| compound | system | theory | remark | Mo 3d5/2 core-level binding energy (CLBE, Fermi-level reference, aligned to one measured peak) [eV] | Mo 3d5/2 core-level shift with respect to the substrate line [eV] |
|---|---|---|---|---|---|
| 0.5 ML O(3-fold hollow)/Mo(110)-(2×1) | surface Mo atom (bonded to O and 10 Mo, and to F of the adsorbate; 1.2 Å below the adsorbate-free surface's top heavy atom; one of 2 alike) beside reacted HF (split into F (on Mo) and H (on Mo)), adsorbed at a surface density of 0.89 × 10¹⁴ per cm² | RPBE ΔSCF on r2SCAN+rVV10 geometries | its lab check passed, but had no case like this; other products may be lower | 228.12 | 0.22 |